AgTiTe3 (P21/m) by r²SCAN+rVV10 => unscreened plasma energy of free electrons 2.83 eV, least unscreened plasma energy over polarisations 2.12 eV, lowest plasmon 16.28 eV, plasmonic quality −ε1/ε2 at 633 nm 0.19, sunlight absorbed by an opaque piece 52 %, daylight through a 10 nm film 47 %
orthorhombic Nb3 Si1 Te6 (Pnma, No. 62) by r²SCAN+rVV10 => net spin moment (with spin-orbit coupling) 0.26 μB per formula unit